Calculated properties

1. SrTiO3(001) (tetragonal, TiO2-terminated), starting from the bare surface, with 5.0 O per square nanometre exchanged for 2 Br apiece, removal of one surface atom as TiBr4(g), 1.21 nm² cell: r2SCAN+rVV10 (remark: not checked against measurements; a rebuilt layer, which a real surface needn't reach; an upper bound) lowest removal energy found among the sites, with any ligands supplied by the surface 2.76 eV
2. F-substituted OH/Si(111) (one OH atop each outermost Si, 7.8 OH per nm² replaced), removal of one surface atom as SiF2(g), 1.15 nm² cell: RPBE//r2SCAN+rVV10 (remark: not checked against measurements; an upper bound) lowest removal energy found among the sites, with any ligands supplied by the surface 3.92 eV
3. I/4H-SiC(11-20) at 7.5 I per nm², starting from the bare surface, removal of one surface atom as CI4(g), 1.07 nm² cell: rev-vdW-DF2//r2SCAN+rVV10 (remark: not checked against measurements; an upper bound) lowest removal energy found among the sites, with any ligands supplied by the surface 4.97 eV
4. initially bare GaAs(110), after adsorbing 5.9 Br per nm², removal of one surface atom as AsBr3(g), 1.35 nm² cell: RPBE//r2SCAN+rVV10 (remark: not checked against measurements; a rebuilt layer, which a real surface needn't reach; an upper bound) lowest removal energy found among the sites, with any ligands supplied by the surface 2.29 eV
5. bare W(100) following fluorine adsorption, 10.0 × 10¹⁴ cm⁻² F added, removal of one surface atom as WF(g), 0.80 nm² cell: RPBE//r2SCAN+rVV10 (remark: not checked against measurements; an upper bound; r2SCAN+rVV10's magnetism here may be an artefact) lowest removal energy found among the sites, with any ligands supplied by the surface 7.43 eV
6. H-passivated Ge(100)-(2×1), one H per dimer atom, with 12.5 O per nm² adsorbed, removal of one surface atom as GeO(g), 1.28 nm² cell: RPBE//r2SCAN+rVV10 (remark: not checked against measurements; a rebuilt layer, which a real surface needn't reach; an upper bound) lowest removal energy found among the sites, with any ligands supplied by the surface 3.42 eV
7. bare Ru(0001) following iodine adsorption, 4.0 × 10¹⁴ cm⁻² I added, removal of one surface atom as Ru(g), 0.76 nm² cell: r2SCAN+rVV10 (remark: not checked against measurements; an upper bound) lowest removal energy found among the sites, with any ligands supplied by the surface 8.28 eV
8. rearranged a-Si3N4 with F and NH, loaded with 1.7 adsorbed HF per nm², removal of one surface atom as SiF4(g), 1.16 nm² cell: r2SCAN+rVV10 (remark: not checked against measurements; a rebuilt layer, which a real surface needn't reach; an upper bound; one patch of a glass that a learned potential made) lowest removal energy found among the sites, with any ligands supplied by the surface 6.36 eV
9. initially bare ZrN(100), after replacing 9.5 N per nm² by O, removal of one surface atom as NO(g), 0.84 nm² cell: rev-vdW-DF2//r2SCAN+rVV10 (remark: not checked against measurements; an upper bound) lowest removal energy found among the sites, with any ligands supplied by the surface 9.81 eV